DFT results

Formula; Space group; System; Method; Remark; Result
hexagonal Po1 Zr1; P6₃/mmc; +1% uniaxial strain along [1-100]; DFT (PBEsol); -; "DOS within ~0.2 eV of E_F 0.334 states/eV per atom; E_strain 0.584 meV atom⁻¹; axial stress under uniaxial loading (tensile positive) 0.844 GPa"
BaVMnP2; I-4m2; -; rVV10; doubtful; magnetic moment 0.31 μB/atom
tetragonal W₅Ta₄Co intermetallic; P4/mmm; -; PET-OMat-S (machine-learned potential); -; mean atomic volume 16.4 Å³ per atom
hexagonal Y₈Au intermetallic; P6̄2m; -; SevenNet-l3i5 (machine-learned potential); without LO-TO splitting; ω_max(Γ) 124 1/cm
orthorhombic lead tin magnesium telluride PbSnMgTe₃; Imm2; +1% biaxial strain in the (100) plane; SCAN0; -; theoretical direct band gap 1.805 eV
tetragonal F1 Nd1 S1; P4/nmm; -; DFT (PBEsol); -; maximum spin magnetic moment on a single atom 2.872 μ_B
monoclinic Fe₄Pt₃Ni intermetallic; C2/m; -; HSE06 hybrid DFT; -; theoretical energy band gap 0.00 eV
BeHgGe2P4; Ama2; -; r2SCAN meta-GGA; -; energy relative to the I4̄ ordering 26.20 meV atom⁻¹
triclinic zinc mercury telluride Zn₂HgTe₃; P1; -; DFT (PBEsol); doubtful: the gap is so narrow that the bands may be inverted; conduction-band effective mass 0.08 mₑ
trigonal hafnium zirconium tantalum sulfide HfZrTaS₆; P3m1; at 0.5 GPa; TASK; -; DOS within ~0.2 eV of E_F 0.257 states/eV per atom
monoclinic Cu2 S2 Se1 Si1; Cc; -; AM05; -; hole effective mass (harmonic mean over directions) 0.408 mₑ
cubic Hf₈V₃CrIr₄ intermetallic; Pm3̄m; -; PET-OMat-S (machine-learned potential); -; formation energy per atom -0.47 eV per atom
monoclinic As4 Ga2 In3 N1; Cm; -; r2SCAN meta-GGA; -; "calculated density 5.718 g/cc; mean nearest-neighbour (NN) spacing 2.323 Å; a 13.29 Å; lattice constant b 4.046 Å; c 9.900 Å; angle β between the conventional lattice vectors a and c 119.5 °"
cubic IrNi₇ intermetallic; Fm3̄m; +3% uniaxial strain along [001]; DFT (PBEsol); -; "calculated density 11.35 g/cc; mean nearest-neighbour (NN) spacing 2.465 Å; shortest Ir–neighbor distance in the first coordination shell 2.465 Å; longest center-to-vertex distance in the Ir coordination polyhedron 2.516 Å; mean transverse strain ε_trans -1.043 %"
rhombohedral Sc₄Pt₃In intermetallic; R3̄m; -; r2SCAN meta-GGA; -; "stiffness matrix element C33 189.4 GPa; stiffness matrix element C44 26.16 GPa; ν_H 0.374; polycrystalline longitudinal sound velocity 4.197 km s⁻¹; isotropic aggregate V_S 1.884 km s⁻¹; Debye temperature from elastic constants 238.0 K"
tetragonal tin telluride Sn₃Te; I4̄; -; PET-OMAD-S (machine-learned potential); -; "stiffness matrix element C44 8.36 GPa; ν_H 0.424; polycrystalline longitudinal sound velocity 2.729 km s⁻¹; isotropic aggregate V_S 0.992 km s⁻¹; Debye temperature from elastic constants 110.4 K"